Q: What does PBEsol+DMFT give for a Nb atom occupying a Mn lattice site (Nb(Mn)) in MnTe₂ (manganese ditelluride) (Cmcm, no. 63) (substitution level 1/8)?
A: The largest lasting moment of a d shell in the paramagnet is 3.326 μB and the largest instantaneous moment of a d shell is 3.517 μB.

Q: What does PBEsol+DMFT give for the (110) surface of ScCrO4 (I41/amd) (4.8 Å film)?
A: The largest lasting moment of a d shell in the paramagnet is 0.944 μB, the largest instantaneous moment of a d shell is 1.772 μB and the mass enhancement of the quasiparticles is 3.240.

Task: estimate the PBEsol+DMFT result for Mo substituting for Cu in chalcopyrite CuAlS2 (I-42d) (1 in 8).
Answer: largest lasting moment of a d shell in the paramagnet 4.210 μB and largest instantaneous moment of a d shell 4.304 μB

Task: estimate the PBEsol+DMFT result for the (100) surface plane of Fe₃Al (triiron aluminide) (I4/mmm, no. 139) (d_slab = 4.0 Å).
Answer: largest lasting moment of a d shell in the paramagnet 1.881 μB and largest instantaneous moment of a d shell 2.408 μB

Task: estimate the PBEsol+DMFT result for TaMnIr₂ (P4/mmm, no. 123).
Answer: largest lasting moment of a d shell in the paramagnet 3.003 μB and largest instantaneous moment of a d shell 3.302 μB

Task: estimate the PBEsol+DMFT result for a neutral C interstitial (Cᵢ) in ScTaFe₄ (F-43m, no. 216) (calculated in a cell of 24 atoms).
Answer: largest lasting moment of a d shell in the paramagnet 1.104 μB and largest instantaneous moment of a d shell 2.084 μB

Q: What does PBEsol+DMFT give for Nb₃WO₆ (P1, no. 1) (remark: doubtful: the cell's symmetry or starting geometry may have kept it from a lower structure)?
A: The largest lasting moment of a d shell in the paramagnet is 0.292 μB and the largest instantaneous moment of a d shell is 1.575 μB.

Q: What does PBEsol+DMFT give for Fe₄Co₂PtNi (P4/mmm, no. 123)?
A: The largest lasting moment of a d shell in the paramagnet is 1.984 μB and the largest instantaneous moment of a d shell is 2.471 μB.

Task: estimate the PBEsol+DMFT result for a Se atom occupying a S lattice site (Se(S)) (next to 1 Cr and 2 Sb) in Sb₂CrS₆ (P-1, no. 2) (substitution level 1/24).
Answer: largest lasting moment of a d shell in the paramagnet 2.930 μB and largest instantaneous moment of a d shell 3.206 μB

Task: estimate the PBEsol+DMFT result for a Ga atom occupying a Ni lattice site (Ga(Ni)) in NiCo₂S₄ (nickel cobalt sulfide) (I4₁/amd, no. 141) (substitution level 1/4).
Answer: largest lasting moment of a d shell in the paramagnet 0.195 μB and largest instantaneous moment of a d shell 1.337 μB

Q: What does PBEsol+DMFT give for MnFeAl₄ (P4/mmm, no. 123)?
A: The largest lasting moment of a d shell in the paramagnet is 1.038 μB and the largest instantaneous moment of a d shell is 2.082 μB.

Task: estimate the PBEsol+DMFT result for SrCu₃O₄ (Cmmm, no. 65).
Answer: largest lasting moment of a d shell in the paramagnet 0.471 μB and largest instantaneous moment of a d shell 0.910 μB